| crystal | symmetry | functional | calculated energy band gap [eV] |
|---|---|---|---|
| Ca$_{2}$SrP$_{2}$ | P-3m1, No. 164 | HSE06 | 2.34 |
| Zn$_{4}$CdSSe$_{4}$ | R3m, No. 160 | evGW0@PBEsol | 1.87 |